Calculated properties

cubic In$_{2}$O$_{3}$ (space group Ia-3) in which Al replaces 3.12% of the In atoms (9.5×10²⁰ cm⁻³), periodic array of neutral dopants, site beside 6 O, at the undoped r2SCAN lattice, site symmetry -3, no spin-orbit coupling by r2SCAN (remark: not checked against measurements; another form is close in energy, and other methods may prefer it) → host-band free-carrier count per dopant 0.00
InGaZnO4 (R3m) with Y on 25% of the Ga sites (3.1×10²¹ cm⁻³), crystal with Ga and Zn in separate layers, periodic array of neutral dopants, at the undoped r2SCAN lattice, no spin-orbit coupling by LAK on r2SCAN geometries (remark: not checked against measurements) → host-band free-carrier count per dopant 0.00
Zr-doped SnO$_{2}$ (P42/mnm, 6.25% of Sn sites substituted, 1.7×10²¹ cm⁻³), periodic array of neutral dopants, at the undoped r2SCAN lattice, no spin-orbit coupling by TASK on r2SCAN geometries (remark: not checked against measurements) → host-band free-carrier count per dopant 0.00
nitrogen-doped SiGe (F-43m) with a dopant concentration of 3.7×10²⁰ atoms/cm³ (1.56% of the silicon replaced), ordered alloy, periodic array of neutral dopants, at the undoped r2SCAN lattice, no spin-orbit coupling by r2SCAN (remark: not checked against measurements; one dopant per cell can't show mixed charge states) → host-band free-carrier count per dopant 0.00